BaCu3(0001) surface (space group #166), slab: large / r2SCAN meta-GGA / adsorption energy of H by r2SCAN -0.51 eV / adsorption energy of CH3 by r2SCAN 0.16 eV / adsorption energy of H less that of CH3 by r2SCAN -0.67 eV
Pd3Pb3Bi4 (space group Cmcm), (010) surface, slab: large / r2SCAN meta-GGA / adsorption energy of H by r2SCAN 0.05 eV / adsorption energy of CO by r2SCAN -1.12 eV / adsorption energy of H less that of CO by r2SCAN 1.17 eV
HfZrAs(112) surface (space group #139), slab: large / r2SCAN meta-GGA / adsorption energy of H by r2SCAN -1.22 eV
RhPt2As4P2 (space group Pbca), slab: large / r2SCAN meta-GGA (remark: −0.66 eV and −0.77 eV on other faces) / adsorption energy of H by r2SCAN -0.35 eV
CuBeTe2 (space group P-4m2), (100) surface / r2SCAN meta-GGA / adsorption energy of H by r2SCAN 0.01 eV / adsorption energy of CO by r2SCAN -0.82 eV / adsorption energy of H less that of CO by r2SCAN 0.83 eV
PtCu(101) surface (space group #123), slab: large / r2SCAN meta-GGA / adsorption energy of H by r2SCAN -0.59 eV / adsorption energy of S by r2SCAN -1.58 eV / adsorption energy of H less that of S by r2SCAN 0.99 eV
Hf2CN (space group #141), slab: large / r2SCAN meta-GGA / adsorption energy of H by r2SCAN -0.01 eV / adsorption energy of S by r2SCAN -1.34 eV / adsorption energy of H less that of S by r2SCAN 1.33 eV
FeGaAl(001) surface (space group #107), slab: large / r2SCAN meta-GGA / adsorption energy of H by r2SCAN -0.45 eV / adsorption energy of N by r2SCAN -1.10 eV / adsorption energy of H less that of N by r2SCAN 0.65 eV
Cu2RuBr5(20-1) surface (space group #8), slab: large / r2SCAN meta-GGA / adsorption energy of H by r2SCAN 0.32 eV / adsorption energy of CO by r2SCAN -0.77 eV / adsorption energy of H less that of CO by r2SCAN 1.08 eV
WNi6In(0001) surface (space group #164), slab: large / r2SCAN meta-GGA / adsorption energy of H by r2SCAN -0.58 eV / adsorption energy of Cl by r2SCAN -1.15 eV / adsorption energy of H less that of Cl by r2SCAN 0.57 eV
Ni4Pt5 (space group C2/m), (11-3) surface / r2SCAN meta-GGA / adsorption energy of H by r2SCAN -0.54 eV / adsorption energy of CO by r2SCAN -1.68 eV / adsorption energy of H less that of CO by r2SCAN 1.14 eV
Ir15O2(0001) surface (space group #147), slab: large / r2SCAN meta-GGA / adsorption energy of H by r2SCAN -0.33 eV / adsorption energy of CH3 by r2SCAN 0.82 eV / adsorption energy of H less that of CH3 by r2SCAN -1.15 eV
NiAu11Tl5GeAs4P8(001) surface (space group #6), slab: large / r2SCAN meta-GGA / adsorption energy of H by r2SCAN -0.07 eV / adsorption energy of CO by r2SCAN -0.99 eV / adsorption energy of H less that of CO by r2SCAN 0.92 eV
Ta2Ga2N (space group #194), slab: large / r2SCAN meta-GGA / adsorption energy of H by r2SCAN -0.27 eV
Ta3SnB(010) surface (space group #63), slab: large / r2SCAN meta-GGA / adsorption energy of H by r2SCAN 0.03 eV
HfZrPd(001) surface (space group #129), slab: large / r2SCAN meta-GGA / adsorption energy of H by r2SCAN -0.29 eV